- RuO₄ adsorbate on bixbyite Y₂O₃(111) bearing 3.1 bridging F per nm² from fluorination, 0.52 intact molecules per nm²: r2SCAN+rVV10 shortest bond from adsorbate O to surface Y 2.46 Å, shortest bond from adsorbate Ru to surface O 2.22 Å, largest change in Ru-O bond length on adsorption 0.038 Å